Crystal	Symmetry	Case	Theory	Remark	Result	observed
lithium hexafluorotitanate (Li₂TiF₆)	P-31m	-	DFT (LDA)	-	theoretical band gap 4.79 eV	-
Sn₂Ru	I4/mcm	Pb_Ru, 1 in 8	DFT (r2SCAN)	-	substitutional energy 1.70 eV	-
Ga₂In₃P₂Sb₃ (11-20) surface	R3m	8.6 Å film	DFT (r2SCAN)	-	EA 3.87 eV	-
AgSb₃	R-3m	V_Ag⁰, 52-atom cell, Sb-rich	DFT (r2SCAN)	-	formation energy 0.81 eV	-
Co₂Ir	P-3m1	Ni_Co (site 4 of 4), 12.5% Ni	DFT (r2SCAN)	not the ground state	lattice parameter along the a axis 2.624 angstrom; c 24.62 angstrom; avg. dopant–NN distance (12 neighbors) 2.550 angstrom; change in cell volume per atom -0.002 %	-
Sc5InN6	Pmmm	neutral Sc vacancy (site 2 of 3), 48-atom cell	DFT (LDA)	doubtful: the moment doesn't fit the electron count, so bands are partly filled on this k-mesh	total spin magnetic moment of the cell 0.609 μB; largest on-site spin moment 0.101 μB	-
Al₄IrBa	Pmma	-	PET-OMat-S (machine-learned potential)	-	Debye temperature ΘD from the average sound velocity 336.4 K	-
Ga₄IrCa	Pmma	-	DFT (r2SCAN)	-	density of states within about 0.4 eV of the Fermi energy 0.243 states/eV per atom	-
NiTe₂V₂O₁₀	P-1	Vac_O⁰ (next to 1 Te and 2 V), 30-atom cell, from the pure elements	DFT (PBEsol)	-	formation energy 3.08 eV	-
Co₈Ti	C2/m	-	DFT (r2SCAN)	doubtful	lattice parameter along the a axis 8.347 angstrom; unit cell dimension b 7.559 angstrom; c 3.548 angstrom; ρ 8.509 g/cm3; mean nearest-neighbour distance 2.435 angstrom; average distance between Ti and its 12 nearest neighbours 2.564 angstrom	-
Ca₂RaAs₂	P-3m1	-	DFT (PBEsol)	doubtful	directionally averaged hole effective mass (harmonic mean) 0.965 mₑ	-
Cu₂La₂P₃	P-1	S_P (8-fold site), 1 in 12	hybrid DFT (HSE06)	-	density of states within about 0.4 eV of the Fermi energy 0.214 states/eV per atom	-
VSe	Cmcm	Mo substituting for V, 1 in 16	hybrid DFT (HSE06)	doubtful	theoretical maximum bandgap in the neighbourhood of the Fermi energy 1.330 eV	-
AuCo₄Ti	F-43m	Nb_Ti, 1 in 4	DFT (PBEsol)	doubtful	substitutional energy 0.41 eV	-
RhZr₄Ge	I422	Y_Zr, 1 in 16	DFT (PBEsol)	-	density of states within about 0.4 eV of the Fermi energy 0.986 states/eV per atom	-
α-NaVO3	C2/c	(110) surface, 13.8 Å film	DFT (r2SCAN)	-	E_vac − E_VBM 7.22 eV	-
chalcopyrite magnesium germanium diarsenide	-	-	TASK	-	theoretical maximum bandgap in the neighbourhood of the Fermi energy 1.943 eV; theoretical ε(lowest unoccupied) − ε(highest occupied) 1.943 eV	-
In₂Mg₅Sr (010) surface	Immm	13.0 Å film	optB86b-vdW	-	E_vac − EF 3.61 eV	-
SnAgY₂	P4/mmm	Au_Ag, 1 in 8	HISS	-	density of states within about 0.4 eV of the Fermi energy 0.558 states/eV per atom	-
CeIrGe3	I4mm	-	DFT (PBEsol)	-	lattice parameter along the a axis 4.370 angstrom; c 9.973 angstrom	a = 4.401 Å (BaNiSn3 type)
Al₆Cu	R-3	-	TM	-	density of states within about 0.4 eV of the Fermi energy 0.399 states/eV per atom	-
RbK5As2	P3m1	(11-20) surface, 14.4 Å film	mBEEF	-	E_vac − E_VBM 2.37 eV	-
Pd₄RuSc₅	P4/mmm	V_Pd⁰ (site 2 of 2), 40-atom cell, from the pure elements	DFT (PBEsol)	-	formation energy 2.34 eV	-
Zn₃Au₂Rh	P4/mmm	-	DFT (r2SCAN)	-	theoretical band gap 0.00 eV	-
Ti8Ta6Al	R-3	(0001) surface, 11.2 Å film	HISS	doubtful: it includes the strain energy of another functional's geometry	surface energy per unit area 2.22 J m⁻²	-
Al₃PtY₃Ge₂ (10-10) surface	P-62m	18.0 Å film	DFT (LDA)	-	density of states within about 0.2 eV of the Fermi energy 0.368 states/eV per atom	-
Hf6CN5	P2/m	neutral O interstitial, 24-atom cell, from the pure elements	DFT (PBEsol)	-	formation energy 0.15 eV	-
TaBa₂RbO₅	Immm	-	MACE-MPA-0 (machine-learned potential)	without LO-TO splitting	maximum zone-center phonon frequency (no LO-TO splitting) 625 cm^-1	-
TlSr (110) surface	Pm-3m	14.2 Å film	DFT (r2SCAN)	-	E_vac − EF 3.14 eV	-
Au₄Pd₂Ca (101) surface	I4/mmm	4.2 Å film	rev-vdW-DF2	doubtful: it includes the strain energy of another functional's geometry	surface energy per unit area 1.35 J m⁻²	-
AlCr₂Ti₂C₃ MAX phase	-	-	MS0	doubtful: it includes the strain energy of another functional's geometry	formation enthalpy -0.45 eV/atom	-
Al₂AgSrSi (010) surface	Imm2	4.4 Å film	hybrid DFT (HSE06)	-	theoretical band gap 0.00 eV	-